Q: What does r²SCAN ΔSCF give for a vacancy of Hf next to interstitial H in HfSiO4 in I41/amd (charge -3, atom: Si with 4 O at 1.58 to 1.66 Å, 2.8 Å from the defect) (remark: such values missed their lab check; the frozen core may make Si's shifts 10 to 20% too large)?
A: The Si 2p core-level binding energy shift from the defect-free crystal is -1.37 eV, the Si 2p initial-state CLS vs. defect-free bulk is -1.38 eV and the core-hole screening component of the silicon 2p XPS chemical shift vs. the defect-free crystal is 0.01 eV.